DFT results

| compound | system | method | remark | C_Q(¹⁷O) [MHz] | electric-field-gradient (EFG) asymmetry η |
|---|---|---|---|---|---|
| underdense amorphous InGaZnO₄ of density 5.24 g/cm³ | O atom (bonded to 1 In and 2 Ga; 3.56 Å from the defect) at an O vacancy holding one H (charge -1; as H on metal; the missing O was bonded to 2 Ga and 1 Zn; nearest metals Ga at 1.8 Å, Zn at 2.0 Å, Ga at 2.8 Å, Zn at 3.1 Å and Zn at 3.6 Å) | r2SCAN | such values missed their lab check; a learned potential made the glass; it may ionize in a larger cell; metals trap two of the electrons, and in HSE06 such forms are almost never as stable as charge +1 | 5.72 | 0.46 |